the reaction Ru(CH2CHCHCH2)(PhEt)* → Ru(CH2CHCHCH2)* + PhEt* on Ru(10-15) precovered with 5.9 NH per nm² (1.69 nm² cell, PhEt: ethylbenzene) was studied in r2SCAN+rVV10//rev-vdW-DF2 (remark: the same calculation in rev-vdW-DF2 missed its lab check on clean surfaces' barriers; the barrier may be far too high, as the path may not begin at the reactant's lowest pose; the layer rearranges into a higher form than its reference, and a lower one may exist; the search may have missed a lower arrangement of the layer; the clean surface's value is doubtful), where its transition-state energy relative to that on the clean surface, both referenced to the gas phase equals 2.80 eV.
Within r2SCAN+rVV10//rev-vdW-DF2, breakdown of (CH₃)₂NNH₂* into N(CH₃)₂* and NH₂* on an Mo(110) surface carrying a preadsorbed F layer of 10.7 atoms per nm² (1.12 nm² surface supercell) (remark: the same calculation in rev-vdW-DF2 missed its lab check on clean surfaces' barriers; the layer has a lower arrangement that the search missed; the layer rearranges into a higher form than its reference, and a lower one may exist) is found to have a transition-state energy relative to that on the clean surface, both referenced to the gas phase of 0.04 eV.